Computed values

LaScAl2 (space group P4/mmm), substitutional zinc on the aluminum site (Zn(Al)), 25% Zn | HSE06 | DOS near EF (about ±0.4 eV): 0.455 states/eV per atom
Mg7In (space group C2/m), neutral In vacancy, 32-atom cell | HISS | DOS near EF (about ±0.4 eV): 0.362 states/eV per atom
Ti3FeAl3Si2 (space group P31m) | HSE12s | DOS near EF (about ±0.4 eV): 0.426 states/eV per atom
La2CuIn7 (space group P4mm), neutral indium vacancy (V(In)) (site 3 of 5), 30-atom cell | HSE06 | DOS near EF (about ±0.4 eV): 0.307 states/eV per atom
V3NiPt (space group Cmcm) | PBEsol | DOS near EF (about ±0.4 eV): 0.912 states/eV per atom
Y3BiTe2 (space group C2/m) | PBEsol | DOS near EF (about ±0.4 eV): 0.479 states/eV per atom | modulus of rigidity (Hill average): 30.30 GPa | E_VRH: 78.73 GPa | Voigt-Reuss-Hill Poisson ratio ν_VRH: 0.299 | longitudinal sound speed in the polycrystalline material: 3.883 km s⁻¹ | transverse elastic wave velocity in the polycrystal: 2.079 km s⁻¹
YRhPtSi2 (space group P4/nmm) | r2SCAN+SOC | DOS near EF (about ±0.4 eV): 0.326 states/eV per atom
TiPt2S2Se4 (space group P-3m1) | vdW-DF-C09 | DOS near EF (about ±0.4 eV): 0.296 states/eV per atom
LaAu4Ga3 (space group P4/mmm), neutral antisite gallium on the gold sublattice (Ga(Au)), 32-atom cell | r2SCAN | DOS near EF (about ±0.4 eV): 0.407 states/eV per atom
HfNbMn2 (space group Fm-3m), neutral antisite manganese on the hafnium sublattice (Mn(Hf)), 32-atom cell | PBEsol | DOS near EF (about ±0.4 eV): 0.826 states/eV per atom | spin polarisation of the electronic states near the Fermi level: -28.70 % | maximum site-projected spin moment: 2.189 μB
Nb6RuAu (space group Pm-3), neutral ruthenium vacancy (V(Ru)), 32-atom cell | BEEF-vdW | DOS near EF (about ±0.4 eV): 1.022 states/eV per atom
Mg8Ag2In (space group Imm2), substitutional gallium on the indium site (Ga(In)), 1 in 4 | PBEsol | DOS near EF (about ±0.4 eV): 0.328 states/eV per atom
LaAu2Ge2 (space group I4/mmm), neutral gold vacancy (V(Au)), 25-atom cell | HSE03 | DOS near EF (about ±0.4 eV): 0.273 states/eV per atom
Sr2Zn3SnGe4 (space group P-4m2), neutral antisite strontium on the zinc sublattice (Sr(Zn)) (4-fold site), 30-atom cell | LDA | DOS near EF (about ±0.4 eV): 0.293 states/eV per atom
EuRhSi3 (space group I4mm), neutral silicon vacancy (V(Si)) (5-fold site), 25-atom cell | PBEsol | DOS near EF (about ±0.4 eV): 1.480 states/eV per atom | spin polarisation of the electronic states near the Fermi level: 75.24 % | M_tot per cell: 33.3 μB | maximum site-projected spin moment: 6.616 μB
HfVGa (space group Imma) | HSE06 | DOS near EF (about ±0.4 eV): 0.683 states/eV per atom